Q: What does rev-vdW-DF2 give for an ordered monolayer of the thiol C8H18S (R-SH → RS* + ½ H2, R = octyl) on clean Cu(111) (5.21 molecules per nm², 2 per cell) (remark: this kind of calculation missed its lab check; without the metal adatoms that real thiolates bind; such tilts were far too large)?
A: The mean tilt angle θ of the tails relative to the surface normal is 29 °.